Calculated properties

SevenNet-0 (machine-learned potential) gives La5Sn2O12 (C2/m, no. 12) a shear modulus (VRH average) of 44.15 GPa, a modulus of elasticity (Hill average) of 118.2 GPa, a νH of 0.339, a polycrystalline P-wave velocity of 5.456 km s⁻¹, a shear sound speed (polycrystalline) of 2.694 km s⁻¹ and a Debye characteristic temperature from elastic data of 356.2 K. Stillinger-Weber (force field) gives HgCd2S2Se (P3m1, no. 156) a shear modulus (VRH average) of 32.11 GPa, a modulus of elasticity (Hill average) of 81.46 GPa, an elastic stiffness c11 of 104.0 GPa, an elastic stiffness c12 of 36.20 GPa, an elastic stiffness c13 of 34.40 GPa and an elastic stiffness c33 of 109.7 GPa. SevenNet-l3i5 (machine-learned potential) predicts that Ba3Ga4Si2 (C2/m, no. 12) has a shear modulus (VRH average) of 17.86 GPa, a modulus of elasticity (Hill average) of 46.66 GPa, a νH of 0.306, a polycrystalline P-wave velocity of 3.610 km s⁻¹, a shear sound speed (polycrystalline) of 1.908 km s⁻¹ and a Debye characteristic temperature from elastic data of 208.9 K. MACE-MPA-0 (machine-learned potential) predicts that Co4IrPtNi2Al8 (Fmm2, no. 42) has a shear modulus (VRH average) of 79.30 GPa, a modulus of elasticity (Hill average) of 209.1 GPa, a νH of 0.319, a polycrystalline P-wave velocity of 6.105 km s⁻¹, a shear sound speed (polycrystalline) of 3.151 km s⁻¹ and a Debye characteristic temperature from elastic data of 453.4 K. SevenNet-0+D3(BJ) (machine-learned potential) gives C9H14F6N2O4 (P21, no. 4) a shear modulus (VRH average) of 6.11 GPa, a modulus of elasticity (Hill average) of 15.42 GPa and a νH of 0.262. PET-OMat-S (machine-learned potential) gives OsNi4 (Immm, no. 71) a shear modulus (VRH average) of 102.9 GPa, a modulus of elasticity (Hill average) of 268.9 GPa, a νH of 0.307, a polycrystalline P-wave velocity of 5.496 km s⁻¹, a shear sound speed (polycrystalline) of 2.902 km s⁻¹ and a Debye characteristic temperature from elastic data of 427.3 K. rev-vdW-DF2 predicts that TlOCl (Pmmn) has a shear modulus (VRH average) of 15.16 GPa, a modulus of elasticity (Hill average) of 38.73 GPa and a νH of 0.277. PET-MAD-S 1.6 (machine-learned potential) gives KHSe (P21/m, no. 11) (with the lattice vectors of RbHSe) a shear modulus (VRH average) of 5.40 GPa, a modulus of elasticity (Hill average) of 13.02 GPa, a νH of 0.206, a polycrystalline P-wave velocity of 2.538 km s⁻¹, a shear sound speed (polycrystalline) of 1.544 km s⁻¹ and a Debye characteristic temperature from elastic data of 165.1 K. PET-MAD-S 1.6 (machine-learned potential) gives Ba2ZnSO6 (R-3m) a shear modulus (VRH average) of 68.69 GPa, a modulus of elasticity (Hill average) of 174.0 GPa, an elastic stiffness c11 of 228.8 GPa, an elastic stiffness c12 of 80.19 GPa, an elastic stiffness c13 of 63.73 GPa and an elastic stiffness c33 of 244.3 GPa. EAM (force field) gives Pt2NiAgCu8 (P2/m) a shear modulus (VRH average) of 40.30 GPa, a modulus of elasticity (Hill average) of 109.4 GPa, a νH of 0.357, a polycrystalline P-wave velocity of 3.889 km s⁻¹, a shear sound speed (polycrystalline) of 1.833 km s⁻¹ and a Debye characteristic temperature from elastic data of 266.2 K. PET-OMat-S (machine-learned potential) predicts that Ni2CuGa (P4/mmm, no. 123) (with the lattice vectors of Ni2CuSn) has a shear modulus (VRH average) of 46.62 GPa, a modulus of elasticity (Hill average) of 117.5 GPa, an elastic stiffness c11 of 133.7 GPa, an elastic stiffness c12 of 53.58 GPa, an elastic stiffness c13 of 60.60 GPa and an elastic stiffness c33 of 116.8 GPa. MACE-MPA-0 (machine-learned potential) predicts that W5VN6 (P3m1) (remark: doubtful: the cell is unstable against strain in DFT) has a shear modulus (VRH average) of 54.86 GPa, a modulus of elasticity (Hill average) of 150.6 GPa, an elastic stiffness c11 of 330.8 GPa, an elastic stiffness c12 of 212.7 GPa, an elastic stiffness c13 of 140.4 GPa and an elastic stiffness c33 of 211.9 GPa. MACE-MPA-0 (machine-learned potential) gives ZrCo2P2 (I4/mmm, no. 139) a shear modulus (VRH average) of 79.00 GPa, a modulus of elasticity (Hill average) of 209.4 GPa, an elastic stiffness c11 of 335.1 GPa, an elastic stiffness c12 of 98.18 GPa, an elastic stiffness c13 of 150.2 GPa and an elastic stiffness c33 of 341.2 GPa. PBEsol predicts that Zn2HgS2Te (Imm2, no. 44) has a shear modulus (VRH average) of 23.43 GPa, a modulus of elasticity (Hill average) of 62.31 GPa, a νH of 0.330, a polycrystalline P-wave velocity of 3.886 km s⁻¹, a shear sound speed (polycrystalline) of 1.958 km s⁻¹ and a Debye characteristic temperature from elastic data of 227.6 K. Stillinger-Weber (force field) predicts that CdHg3STe3 (Amm2, no. 38) has a shear modulus (VRH average) of 17.73 GPa, a modulus of elasticity (Hill average) of 47.22 GPa, a νH of 0.331, a polycrystalline P-wave velocity of 3.066 km s⁻¹, a shear sound speed (polycrystalline) of 1.540 km s⁻¹ and a Debye characteristic temperature from elastic data of 163.1 K. r²SCAN gives Ca4AsSe2Cl (I4/mmm, no. 139) a shear modulus (VRH average) of 31.86 GPa, a modulus of elasticity (Hill average) of 77.64 GPa, an elastic stiffness c11 of 112.8 GPa, an elastic stiffness c12 of 19.01 GPa and an elastic stiffness c13 of 18.80 GPa. PET-OMat-S (machine-learned potential) predicts that Rb2SnCl4 (C2/m) (remark: doubtful: it relaxed to a cell whose proportions differ from the given one's by over 8%) has a shear modulus (VRH average) of 5.23 GPa, a modulus of elasticity (Hill average) of 13.43 GPa, a νH of 0.283, a polycrystalline P-wave velocity of 2.407 km s⁻¹, a shear sound speed (polycrystalline) of 1.323 km s⁻¹ and a Debye characteristic temperature from elastic data of 135.2 K. BEEF-vdW gives CaZrWO6 (P312, no. 149) a shear modulus (VRH average) of 46.87 GPa, a modulus of elasticity (Hill average) of 121.0 GPa, an elastic stiffness c11 of 232.2 GPa, an elastic stiffness c12 of 115.5 GPa and an elastic stiffness c13 of 47.20 GPa. MACE-MPA-0 (machine-learned potential) predicts that FeCu7 (Fm-3m, no. 225) (remark: not the ground state) has a shear modulus (VRH average) of 45.27 GPa, a modulus of elasticity (Hill average) of 121.9 GPa, an elastic stiffness c11 of 158.7 GPa, an elastic stiffness c12 of 119.5 GPa, an elastic stiffness c44 of 78.51 GPa and a νH of 0.347. PET-MAD-S 1.6 (machine-learned potential) gives BaRa2Al3Si3H3 (R3, no. 146) a shear modulus (VRH average) of 29.74 GPa, a modulus of elasticity (Hill average) of 73.42 GPa, an elastic stiffness c11 of 100.5 GPa, an elastic stiffness c12 of 24.50 GPa, an elastic stiffness c13 of 26.92 GPa and an elastic stiffness c33 of 64.51 GPa. EAM (force field) predicts that Co2Cu3Ni3 (Pm, no. 6) has a shear modulus (VRH average) of 72.25 GPa, a modulus of elasticity (Hill average) of 188.2 GPa, a νH of 0.302, a polycrystalline P-wave velocity of 5.348 km s⁻¹, a shear sound speed (polycrystalline) of 2.846 km s⁻¹ and a Debye characteristic temperature from elastic data of 422.2 K. PBEsol gives Rb4HClBr2 (P2/m, no. 10) a shear modulus (VRH average) of 7.33 GPa, a modulus of elasticity (Hill average) of 18.67 GPa, a νH of 0.273, a polycrystalline P-wave velocity of 2.744 km s⁻¹ and a shear sound speed (polycrystalline) of 1.534 km s⁻¹. MACE-MPA-0 (machine-learned potential) predicts that LiAgWO4 (I-4) has a shear modulus (VRH average) of 11.70 GPa, a modulus of elasticity (Hill average) of 31.46 GPa, an elastic stiffness c11 of 42.72 GPa, an elastic stiffness c12 of 21.99 GPa, an elastic stiffness c13 of 32.10 GPa and an elastic stiffness c33 of 56.63 GPa. MACE-MPA-0 (machine-learned potential) predicts that TiTaNbCo (F-43m) (on the lattice of TiTaMoCo) has a shear modulus (VRH average) of 62.93 GPa, a modulus of elasticity (Hill average) of 174.8 GPa, an elastic stiffness c11 of 378.0 GPa, an elastic stiffness c12 of 203.2 GPa, an elastic stiffness c44 of 50.39 GPa and a νH of 0.389.